At the r2SCAN-D4/SMD//B3LYP-D4 level, the aqueous cleavage of the Sn-O bond of Sn(CH3)(OH)2-OSn(OH)2CH3 (a cluster model of a tin-oxo resist) by HF2⁻ (microsolvated by 3 additional H2O, etchant at 1 M, associative route (new group binds the metal first), not the lowest identified) (remark: this method missed its lab check; the metal has fewer neighbors than in many solids, so may react far more easily than its film; the metal may hold too few waters; ωB97M-V's barriers on metals are below measured ones; forms with a further bridge, which can be much lower, were left out) shows a Gibbs free energy barrier at 25 °C (largest rise from the reactants or any preceding minimum) of 32.7 kJ mol⁻¹. According to DLPNO-CCSD(T)/CBS//B3LYP-D4 plus ωB97M-V/SMD solvation, the aqueous oxidation of the Si-Si bond of SiH3-SiH3 (a cluster model of silicon) by H2O2 (stepwise oxidation mechanism, 3 additional explicit waters, etchant concentration 1 mol/L) (remark: this method missed its lab check) has a Gibbs free energy barrier at 25 °C (largest rise from the reactants or any preceding minimum) of 143.1 kJ mol⁻¹ and a log10 of the Eyring rate constant per bond (s⁻¹) at 25 °C and 1 M etchant of -12.3. According to PBE0-D3(BJ)/SMD//B3LYP-D4, the aqueous cleavage of the Si-N bond of Si(OH)3-NH2 (a cluster model of silicon nitride) by HF2⁻ with NH4⁺ (3 further explicit waters, etchant at 1 mol/L, its parts already together, associative path) (remark: this method missed its lab check; ωB97M-V's Si-N barriers are far below those from measured etch rates) has a Gibbs free energy barrier at 25 °C (largest rise from the reactants or any preceding minimum) of 24.8 kJ mol⁻¹ and a log10 k (Eyring, per bond, k in s⁻¹, 25 °C, 1 M preassociated etchant) of 8.4. At the ωB97M-V/SMD//B3LYP-D4 level, the aqueous cleavage of the Si-Si bond of Si(SiH3)(CH3)(OH)-SiH3 (a cluster model of silicon with carbon) by F⁻ (associative pathway, 3 additional explicit waters, etchant concentration 1 mol/L) (remark: this method missed its lab check) shows a Gibbs free energy barrier at 25 °C (largest rise from the reactants or any preceding minimum) of 58.1 kJ mol⁻¹, a log10 of the Eyring rate constant per bond (s⁻¹) at 25 °C and 1 M etchant of 2.6 and a common logarithm of the per-bond second-order rate constant k2 in L mol⁻¹ s⁻¹ (Eyring theory, 25 °C, infinite dilution) of 2.6. According to r2SCAN-D4/SMD//B3LYP-D4, the aqueous cleavage of the Sn-O bond of Sn(OH)3-OSi(OH)3 (a cluster model of a silicate of Sn) by OH⁻ (3 further explicit waters, etchant at 1 mol/L, hydrolysis) (remark: this method missed its lab check; rough, as its top isn't a saddle; the metal has fewer neighbors than in many solids, so may react far more easily than its film; the metal may hold too few waters; ωB97M-V's barriers on metals are below measured ones; forms with a further bridge, which can be much lower, were left out) has a Gibbs free energy barrier at 25 °C (largest rise from the reactants or any preceding minimum) of 33.8 kJ mol⁻¹ and a log10 of the Eyring rate constant per bond (s⁻¹) at 25 °C and 1 M etchant of 6.9. At the ωB97M-V/C-PCM//B3LYP-D4 level, the aqueous cleavage of the Si-C bond of Si(CH2SiH3)(OH)2-CH2SiH3 (a cluster model of SiC or SiCO) by water (helped by H2PO4⁻) (dissociative reaction path, 1 M etchant, 3 added explicit waters) (remark: this method missed its lab check) shows a Gibbs free energy barrier at 25 °C (largest rise from the reactants or any preceding minimum) of 159.1 kJ mol⁻¹ and a log10 of the Eyring rate constant per bond (s⁻¹) at 25 °C and 1 M etchant of -15.1. At the LC-ωPBE-D3(BJ)/SMD//B3LYP-D4 level, the aqueous cleavage of the Si-C bond of Si(OH)3-CH2SiH3 (a cluster model of SiC or SiCO) by water (1 further explicit water, in pure water, direct path with no adduct) (remark: this method missed its lab check) shows a Gibbs free energy barrier at 25 °C (largest rise from the reactants or any preceding minimum) of 201.5 kJ mol⁻¹ and a log10(k_Eyring/s⁻¹) per bond at 25 °C in pure water of -22.5. At the LC-ωPBE-D3(BJ)/SMD//B3LYP-D4 level, the aqueous InCl2(H2O)-NH2 + HCl reaction (In–N cleavage, InN cluster model) (reactants plus 3 explicit H2O, preformed etchant complex conc. 1 M, incoming group attaches to the metal first) (remark: this method missed its lab check; the metal has fewer neighbors than in many solids, so may react far more easily than its film; the metal may hold too few waters; ωB97M-V's barriers on metals are below measured ones) shows a Gibbs free energy barrier at 25 °C (largest rise from the reactants or any preceding minimum) of 50.8 kJ mol⁻¹ and a log10 k (Eyring, per bond, k in s⁻¹, 25 °C, 1 M preassociated etchant) of 3.9. At the r2SCAN-D4/SMD//B3LYP-D4 level, the aqueous cleavage of the Si-O bond of Si(CH3)2-O in the ring Si(CH3)2O(SiH2O)2 (a cluster model of a low-k organosilicate) by F⁻ (3 further explicit waters, etchant at 1 mol/L, associative path) (remark: this method missed its lab check) shows a Gibbs free energy barrier at 25 °C (largest rise from the reactants or any preceding minimum) of 62.9 kJ mol⁻¹ and a log10 of the Eyring rate constant per bond (s⁻¹) at 25 °C and 1 M etchant of 1.8. At the PBE0-D3(BJ)/SMD//B3LYP-D4 level, the wet-etch reaction in which liquid water breaks the Si-Si bond of silicon modeled as a SiH(SiH3)2-SiH3 cluster (microsolvated by 3 additional waters, in pure water, direct adduct-free channel, not the lowest channel located) (remark: this method missed its lab check) shows a Gibbs free energy barrier at 25 °C (largest rise from the reactants or any preceding minimum) of 137.2 kJ mol⁻¹. According to ωB97M-V/SMD//B3LYP-D4, the aqueous cleavage of the B-O bond of BF2-OSi(OH)3 (a cluster model of borosilicate glass) by OH⁻ (3 further explicit waters, etchant at 1 mol/L, associative path) (remark: this method missed its lab check; rough, as its top isn't a saddle) has a Gibbs free energy barrier at 25 °C (largest rise from the reactants or any preceding minimum) of 95.6 kJ mol⁻¹ and a log10 of the Eyring rate constant per bond (s⁻¹) at 25 °C and 1 M etchant of -3.9. According to r2SCAN-D4/SMD//B3LYP-D4, aqueous-phase silicon–oxygen bond cleavage by F⁻ in hydrogen silsesquioxane modeled as the SiH(OH)2–OSiH3 cluster (associative pathway, 3 additional explicit waters, etchant concentration 1 mol/L) (remark: this method missed its lab check) has a Gibbs free energy barrier at 25 °C (largest rise from the reactants or any preceding minimum) of 42.1 kJ mol⁻¹ and a log10 of the Eyring rate constant per bond (s⁻¹) at 25 °C and 1 M etchant of 5.4. According to PBE0-D3(BJ)/SMD//B3LYP-D4, AcOOH-mediated oxidation of the silicon model compound SiF3–SiH3 at its Si–Si bond in water (stepwise oxidation mechanism, 3 additional explicit waters, etchant concentration 1 mol/L) (remark: this method missed its lab check) has a Gibbs free energy barrier at 25 °C (largest rise from the reactants or any preceding minimum) of 39.0 kJ mol⁻¹ and a log10 of the Eyring rate constant per bond (s⁻¹) at 25 °C and 1 M etchant of 6.0. At the ωB97M-V/SMD//B3LYP-D4 level, the aqueous cleavage of the Si-O bond of Si(OSi(OH)3)2(OH)-OSi(OH)3 (a cluster model of SiO2) by water (associative route in pure H₂O, 3 explicit waters in addition to the reactants) (remark: this method missed its lab check) shows a Gibbs free energy barrier at 25 °C (largest rise from the reactants or any preceding minimum) of 79.8 kJ mol⁻¹ and a log10(k_Eyring/s⁻¹) per bond at 25 °C in pure water of -1.2. According to LC-ωPBE-D3(BJ)/SMD//B3LYP-D4, the aqueous cleavage of the Ge-Ge bond of Ge(GeH3)(OH)2-GeH3 (a cluster model of germanium) by water (helped by F⁻) (3 additional explicit water molecules, 1 M etchant, direct pathway without adduct formation) (remark: this method missed its lab check; ωB97M-V's barriers for Ge and SiGe are far above those from measured etch rates) has a Gibbs free energy barrier at 25 °C (largest rise from the reactants or any preceding minimum) of 131.7 kJ mol⁻¹ and a log10 of the Eyring rate constant per bond (s⁻¹) at 25 °C and 1 M etchant of -10.3. According to r2SCAN-D4/SMD//B3LYP-D4, attack by two HF(aq) on the SiN_x model cluster Si(OH)3-N(SiH3)2 with rupture of the Si–N bond (associative mechanism, not the lowest pathway located, 3 additional explicit waters, preformed etchant complex at 1 mol/L) (remark: this method missed its lab check; ωB97M-V's Si-N barriers are far below those from measured etch rates) has a Gibbs free energy barrier at 25 °C (largest rise from the reactants or any preceding minimum) of 68.2 kJ mol⁻¹. According to LC-ωPBE-D3(BJ)/SMD//B3LYP-D4, the Ge–H bond-breaking reaction of Ge(OH)3-H with water in the aqueous phase (associative route in pure H₂O, 3 explicit waters in addition to the reactants) (remark: this method missed its lab check; ωB97M-V's barriers for Ge and SiGe are far above those from measured etch rates) has a Gibbs free energy barrier at 25 °C (largest rise from the reactants or any preceding minimum) of 148.1 kJ mol⁻¹ and a log10(k_Eyring/s⁻¹) per bond at 25 °C in pure water of -13.2. At the DLPNO-CCSD(T)/CBS//B3LYP-D4 plus ωB97M-V/SMD solvation level, the attack of HCl in water that splits the Al–N bond of [Al(OH)3–NH2]⁻ (an anionic cluster modeling AlN in an alkaline environment) (reactants plus 3 explicit H2O, preformed etchant complex conc. 1 M, incoming group attaches to the metal first) (remark: this method missed its lab check; the metal has fewer neighbors than in many solids, so may react far more easily than its film; the metal may hold too few waters; ωB97M-V's barriers on metals are below measured ones) shows a Gibbs free energy barrier at 25 °C (largest rise from the reactants or any preceding minimum) of 40.0 kJ mol⁻¹ and a log10 k (Eyring, per bond, k in s⁻¹, 25 °C, 1 M preassociated etchant) of 5.8. At the r2SCAN-D4/SMD//B3LYP-D4 level, Si-H bond oxidation by H2O2 in water (SiGe cluster model Si(GeH3)(SiH3)(OH)-H) (3 additional explicit water molecules, 1 M etchant, stepwise oxidation, alternative to the lowest pathway found) (remark: this method missed its lab check) shows a Gibbs free energy barrier at 25 °C (largest rise from the reactants or any preceding minimum) of 88.4 kJ mol⁻¹. At the PBE0-D3(BJ)/SMD//B3LYP-D4 level, the aqueous cleavage of the Si-O bond of Si(CH3)3-OSi(OH)3 (a cluster model of a silylated oxide or low-k film) by water (helped by ethylenediamine) (associative pathway, 3 additional explicit waters, etchant concentration 1 mol/L) (remark: this method missed its lab check) shows a Gibbs free energy barrier at 25 °C (largest rise from the reactants or any preceding minimum) of 94.5 kJ mol⁻¹ and a log10 of the Eyring rate constant per bond (s⁻¹) at 25 °C and 1 M etchant of -3.8. At the LC-ωPBE-D3(BJ)/SMD//B3LYP-D4 level, the rupture of the boron–oxygen bond of B(OH)2–OSi(OH)3, a molecular model of borosilicate glass, through H3O⁺-mediated acid hydrolysis in water (no further explicit waters, etchant at 1 mol/L, associative path) (remark: this method missed its lab check; with so few waters the separated reactants lie too high, so the etchant seems too reactive) shows a Gibbs free energy barrier at 25 °C (largest rise from the reactants or any preceding minimum) of 81.1 kJ mol⁻¹ and a log10 of the Eyring rate constant per bond (s⁻¹) at 25 °C and 1 M etchant of -1.4. According to LC-ωPBE-D3(BJ)/SMD//B3LYP-D4, the oxidative attack of peracetic acid on the Si–Ge bond of Si(GeH3)(OH)2–GeH3 (a cluster mimicking SiGe) in aqueous medium (stepwise oxidation mechanism, 3 additional explicit waters, etchant concentration 1 mol/L) (remark: this method missed its lab check; ωB97M-V's barriers for Ge and SiGe are far above those from measured etch rates) has a Gibbs free energy barrier at 25 °C (largest rise from the reactants or any preceding minimum) of 85.7 kJ mol⁻¹ and a log10 of the Eyring rate constant per bond (s⁻¹) at 25 °C and 1 M etchant of -2.2. According to ωB97M-V/SMD//B3LYP-D4, the aqueous cleavage of the Si-O bond of Si(OH)3-OGe(OH)3 (a cluster model of SiGe's oxide) by acid hydrolysis with H3O⁺ (3 further explicit waters, etchant at 1 mol/L, associative path) (remark: this method missed its lab check; probably too high, as the hydronium must stay beside the bond) has a Gibbs free energy barrier at 25 °C (largest rise from the reactants or any preceding minimum) of 83.0 kJ mol⁻¹, a log10 of the Eyring rate constant per bond (s⁻¹) at 25 °C and 1 M etchant of -1.8 and a common logarithm of the per-bond second-order rate constant k2 in L mol⁻¹ s⁻¹ (Eyring theory, 25 °C, infinite dilution) of -1.8. At the ωB97M-V/C-PCM//B3LYP-D4 level, the aqueous cleavage of the Ge-H bond of Ge(SiH3)(OH)2-H (a cluster model of SiGe) by HF2⁻ (3 further explicit waters, etchant at 1 mol/L, associative path) (remark: this method missed its lab check; ωB97M-V's barriers for Ge and SiGe are far above those from measured etch rates) shows a Gibbs free energy barrier at 25 °C (largest rise from the reactants or any preceding minimum) of 104.9 kJ mol⁻¹ and a log10 of the Eyring rate constant per bond (s⁻¹) at 25 °C and 1 M etchant of -5.6. According to r2SCAN-D4/SMD//B3LYP-D4, neutral aqueous hydrolysis of Si(OH)3–OSiH3 (a cluster mimicking SiO2) at the Si–O bond (associative route in pure H₂O, 6 explicit waters in addition to the reactants) (remark: this method missed its lab check) has a Gibbs free energy barrier at 25 °C (largest rise from the reactants or any preceding minimum) of 67.3 kJ mol⁻¹ and a log10(k_Eyring/s⁻¹) per bond at 25 °C in pure water of 1.0. At the ωB97M-V/C-PCM//B3LYP-D4 level, the wet-etch step in which aqueous H2O2 breaks the Ge-O bond of the GeO2 cluster model Ge(OH)F2-OGe(OH)3 while keeping its own O-O bond (associative pathway, 3 additional explicit waters, etchant concentration 1 mol/L) (remark: this method missed its lab check) shows a Gibbs free energy barrier at 25 °C (largest rise from the reactants or any preceding minimum) of 26.1 kJ mol⁻¹ and a log10 of the Eyring rate constant per bond (s⁻¹) at 25 °C and 1 M etchant of 8.2. At the ωB97M-V/SMD//B3LYP-D4 level, the aqueous cleavage of the Si-N bond of Si(OH)2-NH in the ring Si(OH)2NH(SiH2NH)2 (a cluster model of silicon nitride) by HF with H3O⁺ (associative mechanism, not the lowest pathway located, 3 additional explicit waters, preformed etchant complex at 1 mol/L) (remark: this method missed its lab check; rough, as a constrained structure stands in for a saddle; ωB97M-V's Si-N barriers are far below those from measured etch rates) shows a Gibbs free energy barrier at 25 °C (largest rise from the reactants or any preceding minimum) of 21.6 kJ mol⁻¹. According to PBE0-D3(BJ)/SMD//B3LYP-D4, aqueous-phase Si–N bond cleavage by H2O in the silicon nitride model cluster Si(NH2)3-NH2 (associative route in pure H₂O, 3 explicit waters in addition to the reactants) (remark: this method missed its lab check; ωB97M-V's Si-N barriers are far below those from measured etch rates) has a Gibbs free energy barrier at 25 °C (largest rise from the reactants or any preceding minimum) of 69.7 kJ mol⁻¹ and a log10(k_Eyring/s⁻¹) per bond at 25 °C in pure water of 0.6. According to ωB97M-V/SMD//B3LYP-D4, the aqueous cleavage of the Si-H bond of Si-H on the dimer of a nine-atom cage cut from Si(100) and capped with H (a cluster model of silicon) by OH⁻ (3 further explicit waters, etchant at 1 mol/L, associative path) (remark: this method missed its lab check) has a Gibbs free energy barrier at 25 °C (largest rise from the reactants or any preceding minimum) of 72.0 kJ mol⁻¹, a log10 of the Eyring rate constant per bond (s⁻¹) at 25 °C and 1 M etchant of 0.2 and a common logarithm of the per-bond second-order rate constant k2 in L mol⁻¹ s⁻¹ (Eyring theory, 25 °C, infinite dilution) of 0.2. According to ωB97M-V/SMD//B3LYP-D4, the aqueous cleavage of the Si-N bond of SiF3-NHSiH3 (a cluster model of silicon nitride) by HCl (3 further explicit waters, etchant at 1 mol/L, its parts already together, associative path) (remark: this method missed its lab check; ωB97M-V's Si-N barriers are far below those from measured etch rates) has a Gibbs energy of activation at 25 °C taken as the largest increase from the reactants or any preceding minimum on or off the reaction path of 63.8 kJ mol⁻¹ and a log10 k (Eyring, per bond, k in s⁻¹, 25 °C, 1 M preassociated etchant) of 1.6. At the LC-ωPBE-D3(BJ)/SMD//B3LYP-D4 level, the aqueous cleavage of the Si-O bond of Si(CH3)-O at a corner of the cage Si4O6, whose other corners bear H (a cluster model of a low-k organosilicate) by water (helped by H3PO4) (3 additional explicit water molecules, 1 M etchant, direct pathway without adduct formation) (remark: this method missed its lab check) shows a Gibbs free energy barrier at 25 °C (largest rise from the reactants or any preceding minimum) of 72.3 kJ mol⁻¹ and a log10 of the Eyring rate constant per bond (s⁻¹) at 25 °C and 1 M etchant of 0.1. At the PBE0-D3(BJ)/SMD//B3LYP-D4 level, HF2⁻-induced rupture of the Ge–O linkage of Ge(OH)3-OH in aqueous medium (associative pathway, 3 additional explicit waters, etchant concentration 1 mol/L) (remark: this method missed its lab check) shows a Gibbs free energy barrier at 25 °C (largest rise from the reactants or any preceding minimum) of 30.4 kJ mol⁻¹ and a log10 of the Eyring rate constant per bond (s⁻¹) at 25 °C and 1 M etchant of 7.5.